Computed values

With optB88-vdW//r2SCAN+rVV10, we obtain for the reaction RuO4 → RuO3* + O* at a full inhibitor layer of thiophene (bound by thiophene → C4H4S*; 2.5 per nm²), less one molecule per cell, on bare Ru(0001) slab (1.57 nm² cell) (remark: not checked against measurements; other bonds change too) a ΔEr for forming the adsorbed products from the non-interacting reactants of -4.02 eV.